Calculated properties

An O atom (bonded to 1 In, 1 Ga and 1 Zn; 3.99 Å from the defect) at an O vacancy (charge 0; the missing O was bonded to 2 Ga and 1 Zn; nearest metals In at 2.1 Å, Zn at 2.1 Å, Ga at 2.2 Å, Ga at 2.9 Å and In at 3.2 Å) in InGaZnO4 (amorphous) was studied in LAK on r2SCAN geometries (remark: such values missed their lab check; a learned potential made the glass), where its NQCC C_Q for ¹⁷O equals 4.40 MHz.